DFT results

1. ZnIn$_{5}$S$_{8}$ in F$\bar{4}$3m, cubic: r2SCAN meta-GGA net magnetic moment μ 0.00 Bohr magnetons per atom
2. Tl$_{2}$MnSnSe$_{4}$ in I$\bar{4}$2m, tetragonal: r2SCAN meta-GGA net magnetic moment μ 0.00 Bohr magnetons per atom
3. HfIr$_{2}$Zn in Fm$\bar{3}$m, cubic: r2SCAN meta-GGA net magnetic moment μ 0.00 Bohr magnetons per atom
4. Y4MgIr in F-43m: r2SCAN meta-GGA net magnetic moment μ 0.00 Bohr magnetons per atom
5. K$_{2}$Cu$_{3}$Ge$_{4}$SiO$_{14}$ in P$\bar{1}$, triclinic: r²SCAN+U net magnetic moment μ 0.00 Bohr magnetons per atom
6. Ag$_{2}$HgGeTe$_{4}$ in I$\bar{4}$, tetragonal: r2SCAN meta-GGA net magnetic moment μ 0.00 Bohr magnetons per atom
7. Fe$_{7}$Ti$_{5}$O$_{18}$ in P1, triclinic: r²SCAN+U+rVV10 net magnetic moment μ 0.67 Bohr magnetons per atom
8. Mn$_{3}$Co in Cmcm, orthorhombic: r2SCAN meta-GGA net magnetic moment μ 1.12 Bohr magnetons per atom
9. K6Pb2O5 in P-1: r2SCAN meta-GGA net magnetic moment μ 0.00 Bohr magnetons per atom
10. Zr$_{2}$TaC$_{3}$ in Immm, orthorhombic: r2SCAN meta-GGA net magnetic moment μ 0.00 Bohr magnetons per atom
11. metacinnabar (mercury sulfide): B3LYP net magnetic moment μ 0.00 Bohr magnetons per atom
12. tin disulfide in P4$_{2}$/nmc, tetragonal: r²SCAN+rVV10 net magnetic moment μ 0.00 Bohr magnetons per atom